DFT results

With r2SCAN on r2SCAN+rVV10 geometries, we obtain for reacted atomic O (turned into OH (with H from the slab, on Si)) on α-cristobalite SiO2(101) with 4.9 Si-H per nm² (coverage 0.61 per nm²) (remark: other products may be lower) a vacuum-level shift upon adsorption (vs. the adsorbate-free surface) of -0.15 eV.
With r2SCAN on r2SCAN+rVV10 geometries, we obtain for intact adsorbed hexafluoroacetylacetone (enol) on NH2/NH-terminated β-Si3N4(0001) with 6.0 NH2 nm⁻² and 6.0 NH nm⁻² (at a coverage of 0.67/nm²) (remark: at best metastable, as a reacted form is lower) a vacuum-level shift upon adsorption (vs. the adsorbate-free surface) of 1.58 eV.